{"formula": "Li2TaSbO6", "sg": "R3", "xc": "DFT-r2SCAN", "electrons per atom (filled shells, O 2p)": 5.1, "band centre from the valence band top (filled shells, O 2p) [eV]": -1.97}
{"formula": "RbCrCl3", "sg": "C2/c", "xc": "r2SCAN+U+rVV10", "electrons per atom (filled shells, Rb 4p)": 6.0, "band centre from the valence band top (filled shells, Rb 4p) [eV]": -10.86, "electrons per atom (filled shells, Cr 3d)": 4.6, "band centre from the valence band top (filled shells, Cr 3d) [eV]": -2.10, "electrons per atom (filled shells, Cl 3p)": 5.6, "band centre from the valence band top (filled shells, Cl 3p) [eV]": -3.81}
{"formula": "Y3Mg3Pd2Ag", "sg": "P-62m", "xc": "DFT-r2SCAN", "electrons per atom (filled shells, Y 4d)": 2.2, "band centre from the Fermi level (filled shells, Y 4d) [eV]": -1.86, "electrons per atom (filled shells, Pd 4d)": 9.4, "band centre from the Fermi level (filled shells, Pd 4d) [eV]": -3.40, "electrons per atom (filled shells, Ag 4d)": 9.8, "band centre from the Fermi level (filled shells, Ag 4d) [eV]": -5.58}
{"formula": "Ti5VC4", "sg": "C2/m", "xc": "DFT-r2SCAN", "electrons per atom (filled shells, Ti 3d)": 2.8, "band centre from the Fermi level (filled shells, Ti 3d) [eV]": -2.52, "electrons per atom (filled shells, V 3d)": 3.7, "band centre from the Fermi level (filled shells, V 3d) [eV]": -3.17, "electrons per atom (filled shells, C 2p)": 3.4, "band centre from the Fermi level (filled shells, C 2p) [eV]": -3.75}
{"formula": "TmNiGe3", "sg": "Cmmm", "xc": "DFT-r2SCAN", "electrons per atom (filled shells, Tm 5d)": 2.2, "band centre from the Fermi level (filled shells, Tm 5d) [eV]": -3.11, "electrons per atom (filled shells, Ni 3d)": 8.9, "band centre from the Fermi level (filled shells, Ni 3d) [eV]": -2.72, "electrons per atom (filled shells, Ge 4s)": 1.4, "band centre from the Fermi level (filled shells, Ge 4s) [eV]": -9.31}
{"formula": "Ba2LaAlTe5", "sg": "Cmc21", "xc": "r2SCAN+rVV10", "electrons per atom (filled shells, Ba 5p)": 6.0, "band centre from the valence band top (filled shells, Ba 5p) [eV]": -12.86, "electrons per atom (filled shells, La 5d)": 1.9, "electrons per atom (filled shells, La 4f)": 0.2, "band centre from the valence band top (filled shells, La 4f) [eV]": -0.94, "electrons per atom (filled shells, Al 3p)": 1.9}
{"formula": "Cs5PaS5", "sg": "C2", "xc": "r2SCAN+rVV10", "electrons per atom (filled shells, Cs 5p)": 6.0, "band centre from the valence band top (filled shells, Cs 5p) [eV]": -8.13, "electrons per atom (filled shells, Pa 6d)": 2.8, "electrons per atom (filled shells, Pa 5f)": 1.6, "band centre from the valence band top (filled shells, Pa 5f) [eV]": -0.73, "electrons per atom (filled shells, S 3p)": 4.9}
{"formula": "La3PdCu2In3", "sg": "P-62m", "xc": "DFT-r2SCAN", "electrons per atom (filled shells, La 5d)": 2.2, "band centre from the Fermi level (filled shells, La 5d) [eV]": -2.03, "electrons per atom (filled shells, La 4f)": 0.2, "band centre from the Fermi level (filled shells, La 4f) [eV]": -1.42, "electrons per atom (filled shells, Pd 4d)": 9.2, "band centre from the Fermi level (filled shells, Pd 4d) [eV]": -3.14}